2H-WS2 (P63/mmc) with Ta on 2% of the W sites (3.7×10²⁰ cm⁻³), bulk layered crystal, periodic array of neutral dopants, at the undoped r2SCAN+rVV10 lattice, no spin-orbit coupling | r2SCAN on r2SCAN+rVV10 geometries (remark: the same calculation in HSE06 missed its lab check) | hole conductivity effective mass: 0.726 mₑ | intraband plasma frequency: 0.836 eV
SiGe (F-43m) with B replacing 3.7% of the Si atoms (8.7×10²⁰ cm⁻³), non-SOC calculation, ordered alloy host at its undoped r2SCAN lattice constants, periodic neutral impurity array | HSE06 on r2SCAN geometries (remark: this method missed its lab check) | hole conductivity effective mass: 0.326 mₑ | intraband plasma frequency: 1.92 eV
1.5×10²¹ cm⁻³ B-doped Si₃Ge (P-4m2 host, Si-site dopant fraction 4.17%), ordered alloy, periodic array of neutral dopants, site beside 4 Si, at the undoped r2SCAN lattice, site symmetry -42m, no spin-orbit coupling | HSE06 on r2SCAN geometries (remark: this method missed its lab check; another form is close in energy, and other methods may prefer it) | hole conductivity effective mass: 0.374 mₑ | intraband plasma frequency: 2.36 eV
SiGe (F-43m) with B replacing 3.12% of the Si atoms (7.3×10²⁰ cm⁻³), non-SOC calculation, ordered alloy host at its undoped r2SCAN lattice constants, periodic neutral impurity array | HSE06 on r2SCAN geometries (remark: this method missed its lab check) | hole conductivity effective mass: 0.322 mₑ | intraband plasma frequency: 1.77 eV